Relaxed structures from a DFT study of the gas-phase silylation Ni(tmeda)Cl2 + SiHCl3 → Ni(SiCl3)(tmeda)Cl + HCl; tmeda: tetramethylethylenediamine

They can include metastable forms and fragments. Learned potentials proposed many of the starting structures.

The reactants' complex (6 C, 5 Cl, 17 H, 2 N, 1 Ni and 1 Si atoms, triplet), relaxed in ωB97X-D3(BJ):
32
pbc="F F F"
Ni -0.388 0.832 -0.424
C 1.637 -0.489 1.291
H 0.816 -0.65 1.998
H 2.426 -1.247 1.448
H 2.044 0.51 1.486
N 1.142 -0.553 -0.097
C 2.272 -0.357 -1.025
H 1.9 -0.328 -2.056
H 3.015 -1.166 -0.905
H 2.752 0.606 -0.808
C 0.487 -1.853 -0.36
H 1.052 -2.673 0.117
H 0.51 -2.027 -1.444
C -0.951 -1.844 0.135
H -0.978 -1.634 1.213
H -1.419 -2.833 -0.029
N -1.723 -0.783 -0.541
C -2.984 -0.527 0.178
H -3.508 0.31 -0.303
H -2.767 -0.246 1.215
H -3.632 -1.422 0.151
C -2.037 -1.147 -1.935
H -2.579 -0.32 -2.407
H -1.12 -1.298 -2.515
H -2.655 -2.063 -1.959
Cl -0.176 1.442 -2.542
Cl -0.897 1.573 1.628
Cl 1.709 3.182 -0.102
Si 1.406 4.037 1.721
H -0.001 4.355 1.948
Cl 2.169 2.842 3.176
Cl 2.477 5.772 1.743
